{"formula": "Co-Au-Sn compound Co3AuSn2", "case": "(10-10)-oriented film, approximately 11 Å thick, indexed in the ordered unit cell, with Bi on the outermost Sn sites", "xc": "mBEEF", "remark": "doubtful", "WF [eV]": 4.1}